crystal & system & theory & remark & transition-state energy relative to the separately adsorbed products [eV] \\
\hline
step Si2H6* + F* → SiH3SiH2* + HF* on Mo(110) with a preadsorbed F coverage of 7.1 nm⁻² & surface cell area 1.12 nm² & rev-vdW-DF2 & this method missed its lab check on clean surfaces' barriers; the layer rearranges into a higher form than its reference, and a lower one may exist; an adsorbed state may be short-lived; an adsorbate has partly split & 1.68 \\
the reaction RuF* → Ru* + F* on Ru(0001) precovered with 23.6 B per nm² & 1.02 nm² cell & rev-vdW-DF2 & this method missed its lab check on clean surfaces' barriers; the surface itself rearranges; the layer rearranges into a lower form than its reference; the layer has a lower arrangement that the search missed; the search may have missed a lower arrangement of the layer; only an estimate, as no saddle converged; the top lies below the separated reactants or products & 0.55 \\